Computed values

Task: estimate the DD-RSH-CAM result for O_{i} in A-type yttrium(III) oxide.
Answer: trap level Et − Ev (2+/0) 0.81 eV, trap depth Ec − Et (2+/0) 6.20 eV, trap level Et − Ev (0/2−) 3.62 eV and trap depth Ec − Et (0/2−) 3.39 eV

Task: estimate the HSE06 result for Mg_{Cu} in CuHg2BS4 (I-4) (remark: further charges may be stable).
Answer: trap level Et − Ev (+/0) 1.25 eV and trap depth Ec − Et (+/0) 0.00 eV

Task: estimate the DD-RSH-CAM result for B_{O} in zircon-type hafnium orthosilicate (remark: further charges may be stable).
Answer: trap level Et − Ev (−/2−) 6.66 eV, trap depth Ec − Et (−/2−) 2.26 eV, trap level Et − Ev (2−/3−) 7.25 eV and trap depth Ec − Et (2−/3−) 1.67 eV

Q: What does HSE06 give for F_{Se} in CuZn2AlSe4 (I-42m)?
A: The trap level Et − Ev (+/−) is 1.73 eV and the trap depth Ec − Et (+/−) is 0.51 eV.

Q: What does r2SCAN with HSE06 band edges give for Cl on S's site in IrS2 (Pnma) (site 4c at 0.49 0.25 0.72) (remark: further charges may be stable)?
A: The trap level Et − Ev (+/0) is 1.08 eV and the trap depth Ec − Et (+/0) is 0.06 eV.

Task: estimate the HSE06 result for Cl_{i} in cuprous aluminum chloride (CuAlCl4) (P-42c) (remark: further charges may be stable).
Answer: trap level Et − Ev (0/−) 1.47 eV and trap depth Ec − Et (0/−) 3.02 eV

Q: What does r2SCAN with HSE06 band edges give for Mo_{As} in α-gallium orthoarsenate (remark: further charges may be stable)?
A: The trap level Et − Ev (+/−) is 4.42 eV and the trap depth Ec − Et (+/−) is 0.98 eV.

Task: estimate the r2SCAN with HSE06 band edges result for Hf_{Sc} in zircon-type scandium orthophosphate (remark: further charges may be stable).
Answer: trap level Et − Ev (+/0) 5.68 eV and trap depth Ec − Et (+/0) 1.01 eV

Q: What does r2SCAN with HSE06 band edges give for Cd_{C} in 4H-carborundum (on the 2b lattice site, (x, y, z) = (1/3, 2/3, 0.44)) (remark: further charges may be stable)?
A: The trap level Et − Ev (4+/3+) is 0.55 eV, the trap depth Ec − Et (4+/3+) is 2.60 eV, the trap level Et − Ev (3+/2+) is 1.10 eV, the trap depth Ec − Et (3+/2+) is 2.04 eV, the trap depth Ec − Et (2+/+) is 1.59 eV and the trap level Et − Ev (+/0) is 1.98 eV.

Q: What does HSE06 give for Ti_{Nb} in Ca4Nb2O9 (P2_1/c) (at (0.33, 0.51, 0.16) on a 4e lattice site)?
A: The trap level Et − Ev (2+/+) is 0.90 eV, the trap depth Ec − Et (2+/+) is 4.05 eV, the trap level Et − Ev (+/−) is 1.43 eV and the trap depth Ec − Et (+/−) is 3.52 eV.

Q: What does HSE06 give for V_{Sr} in Sr3O(CO4) (I4/mcm) (8h site at (0.18, 0.68, 0)) (remark: further charges may be stable)?
A: The trap level Et − Ev (2+/0) is 0.85 eV, the trap depth Ec − Et (2+/0) is 5.73 eV, the trap level Et − Ev (0/2−) is 1.11 eV and the trap depth Ec − Et (0/2−) is 5.48 eV.

Q: What does DD-RSH-CAM give for F_{S} in arsenic(II) sulfide (AsS) (Pbcn) (8d site (0.13, 0.12, 0.45))?
A: The trap level Et − Ev (+/−) is 0.79 eV and the trap depth Ec − Et (+/−) is 0.48 eV.